Calculated properties

We ran r2SCAN with spin–orbit coupling + Boltzmann transport with a constant relaxation time on LuPdGe (Imm2) (r2SCAN structure, axes a < c < b) (remark: the same calculation in r2SCAN missed its lab check on Hall coefficients for a constant mean free path; so anisotropic that a polycrystal's value can lie far from the mean) and found that its ordinary weak-field Hall coefficient at 295 K (negative if electron-like) (field along a) is 4.79 ×10⁻¹⁰ m³/C, its ordinary weak-field Hall coefficient at 295 K (negative if electron-like) (field along b) is 13.7 ×10⁻¹⁰ m³/C, its ordinary weak-field Hall coefficient at 295 K (negative if electron-like) (field along c) is 8.15 ×10⁻¹⁰ m³/C and its ordinary weak-field Hall coefficient at 295 K (negative if electron-like) (averaged over directions) is 8.87 ×10⁻¹⁰ m³/C.